the reaction MoO2F* → MoOF* + O* on Mo(321) by r²SCAN+rVV10//rev-vdW-DF2 (remark: the same calculation in rev-vdW-DF2 missed its lab check) -> activation barrier from the adsorbed reactant 0.69 eV
amorphous SiO2 with 4.1 OH per nm², carrying the product of O-H* + Ru(C6H6)(chd) → O-Ru(C6H6)(chd·H)*, reaction Ru(C6H6)(chd·H)* + H2 → RuH(C6H6)* + chd·H2, 1.45 nm² cell by r²SCAN+rVV10 (remark: not checked against measurements; one patch of a glass that a learned potential made; the precursor's own reaction is doubtful; the reference surface relaxed to a lower form; the slab has a lower form) -> reaction energy (from the separated reactants to the adsorbed products) 0.42 eV, reaction energy (from the separated reactants to the separated products) 0.99 eV, desorption energy of the gaseous product 0.57 eV
W_3 cluster on TiN(111) with F at 100% of the next-layer N sites by r²SCAN+rVV10 (remark: an idealized termination; this method missed its lab check; reactions weren't searched for, so a lower one may exist) -> energy of a form that breaks surface bonds, relative to the lowest intact form -5.99 eV
N atom transfer from adsorbed CH3C(CH2)(CH3)N to the Al-terminated Al3Ta(110) surface, leaving CH3C(CH2)CH3* by harmonic transition-state theory on r²SCAN+rVV10//rev-vdW-DF2 (remark: the same calculation in rev-vdW-DF2 missed its lab check on barriers) -> log10 of the forward rate constant in s⁻¹ (200 °C) 5.6, log10 of the forward rate constant in s⁻¹ (300 °C) 7.0, log10 of the forward rate constant in s⁻¹ (400 °C) 8.0, log10 of the backward rate constant in s⁻¹ (300 °C, per site at unit coverages) 7.9
gas-phase dissociation c-C4H2F6⁺ (rearranged) → C4H2F5⁺ (SMILES F[C]1CC(F)(F)C1(F)F) + F, parent molecule: 1,1,2,2,3,3-hexafluorocyclobutane by ωB97M-V//ωB97X-D3(BJ) (remark: not checked against measurements) -> dissociation energy at 0 K 3.18 eV
Cu (Fm-3m), freestanding 1.07-nm-thick (100)-oriented thin film, 6 atomic layers, with 7.8 H atoms/nm² adsorbed in an ordered layer on the top face, 300 K, current along [001] by DFT (r2SCAN) (remark: not checked against measurements) -> ballistic conductance per width 9.68 G₀/nm, ballistic conductance per cross-sectional area 0.699 ×10¹⁵ S/m², ratio to the bulk's ballistic conductance per area 0.632, ratio to the bulk's conductivity (at the same constant relaxation time) 0.452, ratio to the clean film's ballistic conductance (along the same crystal direction) 0.688
Be–Ga pair (neutral atoms, isolated), lowest electronic state found, relative to the separate atoms by scalar-relativistic PBE0 (remark: not checked against measurements) -> interaction energy (0.35 Å apart) 709.0 eV, interaction energy (0.4 Å apart) 514.9 eV, interaction energy (0.45 Å apart) 382.6 eV, interaction energy (0.5 Å apart) 286.7 eV, interaction energy (0.6 Å apart) 162.8 eV, interaction energy (0.7 Å apart) 95.96 eV
reaction Ti(CH3CH(CH2)CH3)CpCl2* → Ti(CH3C(CH2)CH3)CpCl2* + H* on Al-terminated Al3Ti(110) by harmonic transition-state theory on RPBE//rev-vdW-DF2 (remark: the barrier may be too low, as DFT didn't follow the whole path) -> log10 of the forward rate constant in s⁻¹ (200 °C) 6.4, log10 of the forward rate constant in s⁻¹ (300 °C) 7.5, log10 of the forward rate constant in s⁻¹ (400 °C) 8.3, log10 of the backward rate constant in s⁻¹ (300 °C, per site at unit coverages) 13.1
layered hexagonal (held flat) AlN with Hf on 8.33% of the cation sites and C on 8.33% of the anion sites, stress-free, one quasi-random Al44Hf4C4N44 cell by DFT (PBEsol) (remark: the same calculation in HSE06 missed its lab check) -> computed band gap (counting any defect levels) 2.37 eV
gas-phase dissociative ionization e⁻ + SiH3(OSiMe3) → SiH3 + OSiMe3⁺ (rearranged) + 2 e⁻ by B2GP-PLYP-D3(BJ)//ωB97X-D3(BJ) (remark: not checked against measurements) -> thermochemical threshold energy at 0 K 11.44 eV
amorphous HfO2 surface with an OH density of 6.7 nm⁻², reaction C3H9OSi* + H* → C3H10OSi at a full inhibitor layer of hexamethyldisilazane (bound by SiMe3(NHSiMe3) + H* → SiC3H9* + SiC3H11N; 2.5 per nm²), 1.19 nm² cell by transition-state theory on r²SCAN+rVV10 (remark: this method missed its lab check on layers' densities and losses; one patch of a glass that a learned potential made) -> log10 of the net rate per site in s⁻¹, ignoring competing reactions (150 °C) -7.8, log10 of the net rate per site in s⁻¹, ignoring competing reactions (250 °C) -2.9, log10 of the net rate per site in s⁻¹, ignoring competing reactions (350 °C) 0.4, log10 of the net rate per site in s⁻¹, ignoring competing reactions (450 °C) 2.8
F2 adsorbed on bare Ge(100), with buckled dimers (p(2×2)), coverage 0.78 per nm², reacted: split into 2 × F (on Ge), 1 F-F bond opened by r²SCAN+rVV10 (remark: this method missed its lab check) -> reactive adsorption energy from the gas (negative if exothermic) -7.62 eV